Computed values

rock-salt ZrN in Fm-3m, neutral C interstitial, 32-atom cell / PBEsol / density of states within about 0.4 eV of the Fermi energy: 0.294 states/eV per atom